Simulation summary

With Tersoff (force field), we obtain for zinc-blende GaAs [F-43m] (+3% uniaxial strain along [001], other dimensions held) a ΔE vs. the undeformed cell of 7.660 meV/atom and a σ_uniaxial (tensile > 0) of 3.567 GPa.